Computed values

zinc-blende GaAs (F-43m), Ba on Ga's site, charge -1, Ba relaxed off the site, no free-carrier scattering, 1e20 defects/cm³ / HSE06 (partly with r²SCAN force constants) + T-matrix and Boltzmann transport (remark: the same calculation in r2SCAN missed its lab check on dopants that give free carriers; the defect's scattering is probably a little low; from a small supercell, whose images affect the defect strongly; rough, as an atom is too loosely held to be harmonic) / lattice thermal conductivity at 300 K (with only the defect's force-constant change) 15.2 W/(m K)
CaF2 (Fm-3m), interstitial Mg, with the pure elements as reservoirs / rev-vdW-DF2 with HSE06 band edges (remark: a lower state may be missing; not checked against measurements) / formation energy with Fermi level in mid gap -0.87 eV / most stable charge with Fermi level in mid gap 2 e
amorphous indium gallium zinc oxide with an atomic ratio of In:Ga:Zn = 1:1:2, Zn atom (bonded to 4 O; 3.64 Å from the defect) at an O vacancy holding one H (charge +1; as H on metal; the missing O was bonded to 2 Ga and 1 Zn; nearest metals Ga at 1.7 Å, Ga at 1.9 Å, Zn at 2.0 Å, In at 3.2 Å and Zn at 3.4 Å) / r2SCAN (remark: not checked against measurements; a learned potential made the glass; without the cell's charged background, about 0.2 eV higher per unit of positive charge; with the core hole its sign may differ) / initial-state Zn 1s binding-energy shift (relative to its element's mean in the defect-free film) -0.04 eV / initial-state Zn 1s binding-energy shift (relative to the same atom without the defect) 0.07 eV
CH3C(CH3)NCCH2* → CH3C(CH2)NCCH2* + H* on the Si-terminated CoSi2(111) surface / harmonic transition-state theory on r²SCAN+rVV10//rev-vdW-DF2 (remark: the same calculation in rev-vdW-DF2 missed its lab check on barriers) / log10 of the forward rate constant in s⁻¹ (200 °C) 5.2 / log10 of the forward rate constant in s⁻¹ (300 °C) 6.4 / log10 of the forward rate constant in s⁻¹ (400 °C) 7.3 / log10 of the backward rate constant in s⁻¹ (300 °C, per site at unit coverages) 6.1
bare α-Al2O3(0001), surface Al atom (bonded to 3 O, and to C of the adsorbate; 0.4 Å above the adsorbate-free surface's top heavy atom) beside intact adsorbed ZrCp(NMe2)3, coverage 0.73 per nm² / r²SCAN+rVV10 (remark: partly dissociated, with a bond stretched by over 18%; at best metastable, as a reacted form is lower) / shortest bond length Al-O 1.72 Å / longest bond length Al-O 1.77 Å / bond length Al-C (to the adsorbate) 2.13 Å
β-gallium sesquioxide, N_O, O site, CN = 3 (Ga), d_avg = 1.91 Å, M = 1 μB (q = +2), 0 μB (q = +1), metastable at q = +1 / HISS (remark: such values missed their lab check) / vertical emission energy if radiative (electron capture at charge +2) 0.84 eV / vertical photoionization energy (electron release from charge +1) 4.64 eV
(10-10) 180° domain wall in wurtzite Ga0.685Sc0.315N, inversion boundary IDB* with zigzag structure, one sample of random alloy disorder on 216 sites / r²SCAN+rVV10 (remark: not checked against measurements) / wall energy 219 mJ/m² / mean barrier for the wall to move one step, held flat 347 mJ/m²
bare Ru(0001) slab, reaction TiCl4 → TiCl3* + Cl* at a full inhibitor layer of acetylacetone (enol) (bound by Hacac → C5H7O2* + ½ H2; 2.5 per nm²), less one molecule per cell,, 1.57 nm² of surface per supercell / rev-vdW-DF2//r²SCAN+rVV10 (remark: not checked against measurements; other bonds change too) / reaction energy (from the separated reactants to the adsorbed products) -1.81 eV